Computed values

MACE-MPA-0 (machine-learned potential) gives W2MoSi6 (space group C222, no. 21) a compression modulus of 303 GPa.

Measurements on ZnSiO3 (high-pressure P21/c clinopyroxene) find a bulk modulus of 68 GPa (K0 of high-pressure phase). rigid-ion Morse (force field) gives ZnSiO3 (space group Pnma) a compression modulus of 243 GPa.

PET-OMat-S (machine-learned potential) gives Ru3HgC (space group Pm-3m) a compression modulus of 227 GPa.

DFT-LDA gives SiSn (space group P-6m2, no. 187) a compression modulus of 66 GPa.

MACE-MPA-0 (machine-learned potential) gives VMnFe4 (space group P-6m2, no. 187) a compression modulus of 122 GPa.

DFT-LDA predicts that B2 ScRh has a compression modulus of 167 GPa.

r²SCAN gives cesium tin triiodide (CsSnI3) (space group Pm-3m, no. 221) (in the unit cell of CsSnBr3) a compression modulus of 40 GPa.

SevenNet-0 (machine-learned potential) gives Sc2GaAlO6 (space group Cm, no. 8) a compression modulus of 124 GPa.

SevenNet-l3i5 (machine-learned potential) gives BaPbHf2O6 (space group P4/mmm) a compression modulus of 160 GPa.

PET-OMat-S (machine-learned potential) gives Co2Ru3Al5 (space group Cmmm, no. 65) a compression modulus of 185 GPa.

PET-MAD-S 1.6 (machine-learned potential) gives PbSi3Ge4 (space group Pm, no. 6) a compression modulus of 65 GPa.

PBE+D3(BJ) gives In2SeS (space group P-6m2) a compression modulus of 29 GPa.